Simulation summary

Task: estimate the r2SCAN ΔSCF on r2SCAN+rVV10 geometries result for a C atom (bonded to 3 F and C; C-F 1.33 to 1.37 Å, C-C 1.52 Å) of intact adsorbed hexafluoroacetylacetone (enol) on F-terminated monoclinic HfO2(001) (7.6 bridging F/nm²) (areal coverage of 0.95 per square nanometer) (remark: not checked against measurements; one of several forms of this termination; the surface is metastable, as it has a lower form; at best metastable, as a reacted form is lower).
Answer: core-level C 1s binding-energy shift (relative to C bonded to 3 F and C in gaseous Hhfac, 1.32, 1.34, 1.35 and 1.54 Å from its heavy neighbours) -1.12 eV, initial-state part of the C 1s shift (relative to C bonded to 3 F and C in gaseous Hhfac, 1.32, 1.34, 1.35 and 1.54 Å from its heavy neighbours) -0.06 eV and final-state (screening) part of the C 1s shift (relative to C bonded to 3 F and C in gaseous Hhfac, 1.32, 1.34, 1.35 and 1.54 Å from its heavy neighbours) -1.06 eV